Computed values

formula & system & functional & remark & Arrhenius activation energy of the reaction from the adsorbed state (250 °C) [eV] & log10 of the rate constant of the reaction from the adsorbed state in s⁻¹ (250 °C) & log10 of the reaction probability per collision (250 °C) \\
\hline
amorphous SiO2 with 4.1 OH per nm² & reaction [C2H3O2]* + Ru(PhEt)(Et-chd) → [C2H3O2]Ru(PhEt)* + Et-chd (Ru(PhEt)(Et-chd) = (1-ethyl-1,4-cyclohexadiene)(ethylbenzene)ruthenium) at a full inhibitor layer of acetic acid (bound by AcOH + OH* → C2H3O2* + H2O; 3.4 per nm²), 1.45 nm² cell, gas at 10 Pa & transition-state theory on rev-vdW-DF2//r2SCAN+rVV10 & not checked against measurements; from a constrained structure, not a true saddle; one patch of a glass that a learned potential made; the products lie above the transition state; the slab has a lower form; with estimated vibrations & 2.36 & -9.8 & -23.2 \\